Measurements on NiH0.5 (alloy) find a formation enthalpy of -2.2 kJ/mol (298 K, calorimetry).
Q: What does DFT-LDA give for rhombohedral H1 Ni2 [R3̄m] (spins ferromagnetic)?
A: The formation energy per atom is -0.12 eV per atom.